DFT results

Formula, Symmetry, System, Theory, Remark, Result
surface-hydroxylated α-Al2O3(0001) with bridge-bonded OH at an areal density of 15.3 nm⁻², -, "band of the Al-O stretch of OH bonded to two Al (one mode per cell) at the reacting site after the step O-H* + SiMe3Cl → O-SiMe3* + HCl, lateral cell size 1.4 nm²", rev-vdW-DF2, the product may have lower forms, mean length of the stretching bonds 1.815 Å
TiAl3, I4/mmm, "dissolved V, rich limits set by the pure elements or spontaneous vacancies, ignoring other compounds", DFT-r2SCAN, this method missed its lab check; this route is in doubt, "equilibrium activation energy of diffusion by Al vacancies, from its most stable site (Ti-rich) 3.04 eV; equilibrium activation energy of diffusion by Al vacancies, from its most stable site (Al-rich) 5.64 eV"
O vacancy in amorphous In–Sc–O with a cation ratio In:Sc of 5:1, -, "mean of 4 O sites, each with 3 In + 1 Sc nearest neighbours", DFT-HSE06, a learned potential made the glass; not checked against measurements; the RPA puts such levels lower in energy; leaves out sites that trap nothing; at some sites another trap is over 1 eV lower, transition level below conduction band (+2/0) -0.52 eV
bare Ge(100) in the p(2×2) buckled-dimer reconstruction, -, "C atom (bonded to 3 H and N; one of 8 alike) of intact adsorbed Sn(NMe2)4, adsorption density 0.78 nm⁻²", r²SCAN on r²SCAN+rVV10 geometries, "at best metastable, as a reacted form is lower; less sure, as electrons probably drifted into a level that the hole pulls down", "Bader charge of C (with the core hole, counting its charge) -0.76 e; adsorbate's gain of Bader electrons with the core hole (which overstates the charge transfer) 0.35"
OH-terminated amorphous InGaZnO4 (6.9 OH nm⁻²), -, "band of the Ga-O stretch of OH bonded to Ga (mixed with the rock of CH3 bonded to Ga; the higher in wavenumber of 2 such; one mode per cell) at the reacting site before the step O-GaMe2* + H2O → O-GaMe(OH)* + CH4 (earlier: GaMe3 binds at O-H and loses Me as CH4), lateral cell size 1.2 nm²", r²SCAN+rVV10, "not checked against measurements; one small patch, and a learned potential made the glass", "infrared intensity (per cell, field normal to the surface) 11 km/mol"
amorphous InGa3Zn2O8 capped with amorphous Al2O3, -, O atom (bonded to 3 Al at 1.77 to 1.80 Å; 2.5 Å from the defect's centre; 3.7 Å into the amorphous Al2O3 from the interface) at interstitial O (charge -2; 2.8 Å into the amorphous Al2O3 from the interface) in a stack, DFT-HSE06, one small model of the interface; includes a wider rearrangement of the stack, intrinsic-atomic-orbital (IAO) charge of O (ground state) -0.90 e
the reaction SiH4* + Br* → SiH3* + HBr* on Si-terminated Mo5Si3(110), -, -, harmonic transition-state theory on RPBE//rev-vdW-DF2, -, "log10 of the forward rate constant in s⁻¹ (200 °C, per site at unit coverages) -3.2; log10 of the forward rate constant in s⁻¹ (300 °C, per site at unit coverages) -0.2; log10 of the forward rate constant in s⁻¹ (400 °C, per site at unit coverages) 1.8; log10 of the backward rate constant in s⁻¹ (300 °C, per site at unit coverages) 8.0"
zircon-type HfSiO4, -, "aluminum substituting for silicon neighboring aluminum substituting for silicon (Al_Si–Al_Si), charge 0, atom: O with 1 O at 1.49 Å, 1 Al at 1.85 Å and 1 Hf at 2.12 Å, 1.9 Å from the defect", HSE06 ΔSCF on r²SCAN geometries, such values missed their lab check, core-level O 1s binding-energy shift (relative to the perfect crystal) 2.69 eV
polar Pca2₁ phase of HfO2 with 12.5 cat.% La and 6.25 cat.% Mo, -, "cell and ions relaxed to zero stress, single Hf26La4Mo2O64 SQS cell", r²SCAN+rVV10, -, mean static permittivity (at fixed strain) 25.5; static permittivity along the long axis a (at fixed strain) 20.5; static permittivity along b (at fixed strain) 28.8; static permittivity along the polar axis c (at fixed strain) 27.0
amorphous SiO2 capped with amorphous Al2O3, -, O atom (bonded to 2 Si at 1.57 to 1.78 Å with an angle of 152°; 2.3 Å from the defect's centre; 5.6 Å into the amorphous SiO2 from the interface) at interstitial H (charge -1; 4.5 Å into the amorphous SiO2 from the interface) in a stack, r²SCAN ΔSCF on HSE06 geometries, atoms' shifts narrowly missed their lab check; one small model of the interface; includes this model's interface dipole, core-level O 1s binding-energy shift (relative to the mean line inside the amorphous Al2O3 without the defect) -2.22 eV
"Y2O3(111) (bixbyite, Ia-3, fluorinated surface, 3.1 F/nm²)", -, "reaction YH2* + F* → Y vacancy + YH2F(g) at a top Y atom (originally bonded to 3 O and 3 F), lateral cell area of 1.94 nm²", HSE06-D3(BJ)//r²SCAN+rVV10, not checked against measurements, desorption energy of the etch product 8.62 eV
H3PO4-mediated hydrolytic B-O cleavage of B(OH)F-OSi(OH)3 (a cluster representing borosilicate glass) in water, -, "plus 3 explicit H2O, etchant conc. 1 M, proceeding associatively", r²SCAN-D4/SMD//B3LYP-D4, "this method missed its lab check; rough, as its top isn't a saddle", "Gibbs energy barrier at 25 °C (largest rise from the reactants or any minimum reached first, even off the path) 47.5 kJ/mol; log10 of the Eyring rate per bond in s⁻¹ (25 °C, 1 mol/L of etchant) 4.5"